{"compound": "gaseous Ir(allyl)2", "system": "name: bis(allyl)iridium", "method": "binary-encounter-Bethe (BEB) theory on Hartree-Fock orbitals with an ωB97M-V threshold", "remark": "not checked against measurements; its ionization threshold is unsure; Hartree-Fock's electronic state may differ from DFT's", "total electron-impact ionization cross section at 50 eV [Å²]": 19.9, "total electron-impact ionization cross section at 70 eV [Å²]": 21.0, "total electron-impact ionization cross section at 100 eV [Å²]": 20.4, "total electron-impact ionization cross section at 200 eV [Å²]": 16.1, "total electron-impact ionization cross section at 500 eV [Å²]": 9.48, "total electron-impact ionization cross section at 1000 eV [Å²]": 5.75}
{"compound": "gaseous Ge(OMe)2", "system": "name: dimethoxogermanium", "method": "B2GP-PLYP-D3(BJ)//ωB97X-D3(BJ)", "remark": "not checked against measurements", "VIE [eV]": 9.73, "adiabatic ionization energy (rearranged cation) [eV]": 8.91, "EA_ad [eV]": 0.17, "VDE of the anion [eV]": 0.73}